{"compound": "CuAu-ordered Ga0.5Al0.5N", "space_group": "P-4m2", "system": "12 GPa", "method": "HSE06@PBE", "calculated smallest direct gap [eV]": 4.667}
{"compound": "hexagonal ordered Si0.5Sn0.5", "space_group": "P6_3mc", "method": "GW (G0W0@PBE)", "calculated smallest direct gap [eV]": 0.579}